{"formula": "the second intermediate in the aqueous cleavage of the Si-O bond of SiF2-O in the ring SiF2O(SiH2O)4 (a cluster model of SiO2) by water", "case": "3 further explicit waters, in pure water, associative path; at this point: adduct", "xc": "ωB97M-V/SMD//B3LYP-D4", "Si(central)–O(leaving) Wiberg index": 0.61, "IAO net charge q(Si) of the central atom [e]": 1.94, "IAO partial charge of the leaving oxygen atom [e]": -0.99}
{"formula": "reaction of adsorbed Si2H6 with adsorbed Cl to form adsorbed SiH3SiH2 and adsorbed HCl on the Si-terminated (111) facet of CoSi2", "xc": "harmonic transition-state theory on rev-vdW-DF2", "remark": "this method missed its lab check on barriers; an adsorbed state has a lower form, perhaps behind a barrier; a lower minimum lies just before the saddle; DFT didn't follow the whole path", "log10 of the site-normalized forward rate constant in s⁻¹ at unit coverages, 200 °C": 4.4, "log10 of the site-normalized forward rate constant in s⁻¹ at unit coverages, 300 °C": 5.7, "log10 of the site-normalized forward rate constant in s⁻¹ at unit coverages, 400 °C": 6.6}
{"formula": "LiAl3", "sg": "Pm-3m, No. 221", "case": "Al_{i} center, non-split, open-site interstitial, lowest E_f of those found", "xc": "PBEsol + dilute-defect thermodynamics with r²SCAN vibrations", "remark": "not checked against measurements", "log10 of the equilibrium defect site fraction (per lattice site) at 400 °C, on-stoichiometry": -17.7, "base-10 logarithm of the equilibrium number of defects per lattice site at 400 °C in off-stoichiometric material with 0.2 at.% excess aluminum": -17.7, "base-10 logarithm of the equilibrium number of defects per lattice site at 400 °C in off-stoichiometric material with 0.2 at.% excess lithium": -17.8}
{"formula": "WSi2", "sg": "I4/mmm, No. 139", "case": "C11b crystal, stretched in the [101] direction, cell otherwise free to relax", "xc": "RPBE", "true stress at 1% elongation [GPa]": 4.61, "true stress at 2.5% elongation [GPa]": 10.9, "true stress at 5% elongation [GPa]": 19.3, "true stress at 7.5% elongation [GPa]": 25.8, "true stress at 10% elongation [GPa]": 30.6}
{"formula": "CCHCCHC on the (0001) surface of ruthenium precovered with 9.8 oxygen atoms per nm²", "case": "surface cell area 1.02 nm²", "xc": "rev-vdW-DF2", "remark": "the layer rearranges into a higher form than its reference, and a lower one may exist", "net Bader charge of the adsorbate [e]": -0.90, "ΔΦ_ads [eV]": -0.64, "ω_max of the adsorbate (harmonic) [1/cm]": 3048}
{"formula": "non-crystalline InGaZnO4 formed by cooling at 3 kelvin per picosecond", "case": "O atom (neighbours Ga at 1.87 Å (which has 5 O), In at 2.10 Å (5 O), In at 2.12 Å (4 O); 2.5 Å from the defect) at an O vacancy holding two H (charge 0; as two H on metals; the missing O was bonded to 3 In and 1 Zn; nearest metals Zn at 1.9 Å, In at 2.2 Å, In at 2.2 Å, In at 2.3 Å and Ga at 3.1 Å)", "xc": "HSE06 on r²SCAN geometries", "remark": "such values missed their lab check; a learned potential made the glass", "¹⁷O QCC (C_Q) [MHz]": 5.18, "asymmetry parameter η of the electric field gradient tensor": 0.32}
{"formula": "(0001) surface of β-Si3N4 covered by 6.0 NH2 and 6.0 NH per nm²", "case": "reaction N-AlEt2* + NH3 → N-AlEt(NH2)* + C2H6 (co-reactant's ligand exchange; following N-H* + AlEt3 → N-AlEt2* + C2H6; the grafted Al is bonded to one N and two NH2 of the surface), 1.50 nm² surface cell", "xc": "rev-vdW-DF2//r²SCAN+rVV10", "remark": "not checked against measurements", "reactant adsorption energy (negative if bound) [eV]": -0.31, "E_rxn (separated products vs. separated reactants) [eV]": -0.97, "reaction energy from separated reactants to separated products, best site found [eV]": -1.21, "reaction energy from separated reactants to adsorbed products, before desorption [eV]": -1.18, "desorption energy of the gas-phase product [eV]": 0.21}
{"formula": "Nb2Se3", "sg": "P21/m, No. 11", "case": "relaxed using the r2SCAN functional, b the shortest axis and c the longest", "xc": "r²SCAN + Boltzmann transport with a constant relaxation time", "remark": "this method missed its lab check on Hall coefficients for a constant mean free path; a component's sign depends on the scattering that is assumed; so anisotropic that a polycrystal's value can lie far from the mean", "direction-averaged initial slope dρ_H/dB of the ordinary Hall resistivity at 295 K (negative if electron-like) [×10⁻¹⁰ m³/C]": 5.13}